Computed values

Compound & Symmetry & Functional & Remark & Enthalpy of formation [eV per atom] \\
\hline
ZrNiSi & #74 & hybrid DFT (HSE06) & - & -0.73 \\
AgAlSiTe3Se & #1 & PET-OMAD-S (machine-learned potential) & - & -0.26 \\
Nb6VAl & #65 & PET-MAD-S 1.6 (machine-learned potential) & - & -0.09 \\
Li2PbGeSe4 & #121 & DFT-PBEsol & - & -0.72 \\
ordered Na0.6Li0.4I & #44 & DFT-PBEsol & - & -1.36 \\
BePb2SSe2 & P-3m1 & DFT (r2SCAN) & - & -0.46 \\
Zr3Co6Al2In & Immm & hybrid DFT (HSE06) & doubtful & -0.54 \\
Al5P2AsN2 & #119 & DFT-PBEsol & - & -0.68 \\
Nb4AsP3 & C2 & DFT (r2SCAN) & - & -1.02 \\
Pt4Mg3In5 & P-43m & DFT (r2SCAN) & - & -0.66 \\
Ni2AlSi & Fm-3m & SevenNet-l3i5 (machine-learned potential) & - & -0.55 \\
BaLaSi2 & Cmcm & PET-OMAD-S (machine-learned potential) & - & -0.63 \\
Ga7P3As4 & R3m & hybrid DFT (HSE06) & doubtful: it includes the strain energy of another functional's geometry & -0.48 \\
InSbGeTe4 & #160 & DFT (LDA) & doubtful: it includes the strain energy of another functional's geometry & -0.14 \\
TaTi2S5Se & P3m1 & DFT-PBEsol & doubtful: it includes the strain energy of another functional's geometry & -1.19 \\
NaHgSbS4 & #82 & DFT (LDA) & - & -0.37 \\
ScPt2Ga & #194 & TM & - & -0.97 \\
Hg2SnSiAs4 & I-4 & DFT-PBEsol & - & 0.00 \\
KZn2Cd2As3 & #166 & SevenNet-l3i5 (machine-learned potential) & - & -0.25 \\
CaNi & P63/mmc & DFT-PBEsol & - & -0.03 \\
SrCaSn2Te2S2 & P2/m & PET-OMat-S (machine-learned potential) & - & -0.99 \\
LiAg4F5 & #87 & vdW-DF-cx & - & -1.54 \\
NbCdI4 & #12 & PET-OMAD-S (machine-learned potential) & doubtful: it includes the strain energy of another functional's geometry & -0.48 \\
Na4AuBr2Cl & #10 & DFT-PBEsol & - & -1.26 \\
LaZrSi3 & #194 & DFT (r2SCAN) & - & -0.75 \\
Ti2PtAl5 & #65 & mBEEF & doubtful: it includes the strain energy of another functional's geometry & -0.71 \\
ordered CuTlS0.5Te1.5 & #5 & DFT-PBEsol & - & -0.11 \\
ordered AlClI1.5Br0.5 & #1 & HSE06+D3(BJ) & - & -1.32 \\
SnGe2S5Te & #1 & r2SCAN+D3(BJ) & - & -0.32 \\
V2Al5Zn & #65 & DFT-PBEsol & - & -0.23 \\
B4N2PAs & #156 & hybrid DFT (HSE06) & doubtful: it includes the strain energy of another functional's geometry & -0.14 \\
Hf2N2Te & #194 & DFT (r2SCAN) & - & -1.63 \\